r2SCAN predicts that an interstitial chromium atom in niobium disilicide (P6₂22) has a q_Bader(Cr) of -0.50 e, a Cr magnetic moment of 0 Bohr magnetons, a defect relaxation volume of 16.4 Å³, a nearest Cr–Si separation of 2.15 Å and a nearest Cr–Nb separation of 2.53 Å.
r2SCAN predicts that vacancy-mediated migration of chromium in ditantalum nitride (P3̄1m) (substitutional on the Ta site, paired with V_Ta) has a Bader atomic charge of chromium in the transition-state configuration of 0.51 e, a magnetic moment of Cr at the transition state of 1.12 Bohr magnetons, a V_rel (saddle point) of -6.6 Å³, a shortest Cr–N separation in the transition-state geometry of 2.03 Å and a shortest Cr–Ta separation in the transition-state geometry of 2.47 Å.
r2SCAN predicts that Cr migration by the interstitial mechanism in Nb2N (P-31m) has a Bader charge of Cr in the lowest-energy configuration of -0.69 e, a Cr magnetic moment in the lowest-energy configuration of 0 Bohr magnetons, a ΔV_rel (ground state) of 15.3 Å³, a minimum Cr-N distance in the ground state of 2.15 Å and a minimum Cr-Nb distance in the ground state of 2.35 Å.
r²SCAN+rVV10 gives one Cr atom on free-standing pristine monolayer 1H-MoS2, at 6% biaxial tension (where it lands) a QTAIM charge of Cr of 0.98 e, a closest Cr–S distance of 2.39 Å and a closest Cr–Mo distance of 2.81 Å.
r2SCAN gives chromium on the iridium site in iridium dioxide (P4₂/mnm) a q_Bader(Cr) of 1.97 e, a Cr magnetic moment of 2.45 Bohr magnetons, a defect relaxation volume of -2.8 Å³ and a nearest Cr–O separation of 1.95 Å.
r2SCAN predicts that (100) cleavage with Cr replacing Mo atoms at the fracture plane in molybdenum (Im3̄m) (Γ_Cr = 2.52 nm⁻² (1 per 4 primitive 2D cells), cell charge q = 0, cleavage between atomic planes spaced by 1.58 Å, pre-cleavage state with Cr in the host) (remark: r2SCAN probably overstates the clean faces' magnetism) has a q_Bader(Cr) of 0.25 e, a nearest Cr–Mo separation of 2.714 Å, a Cr magnetic moment of 1.31 Bohr magnetons and a length increase ΔL perpendicular to the sheet of -0.04 Å.
r2SCAN predicts that chromium on the tantalum site in Ta₅N₆ (P6₃/mcm) (lowest-energy inequivalent site) has a q_Bader(Cr) of 1.60 e, a Cr magnetic moment of 2.52 Bohr magnetons, a defect relaxation volume of -2.8 Å³ and a nearest Cr–N separation of 2.09 Å.